{"compound": "triclinic CuIn2WO4", "space_group": "P-1, no. 2", "method": "r²SCAN", "formation energy from the elements [eV atom⁻¹]": -1.5}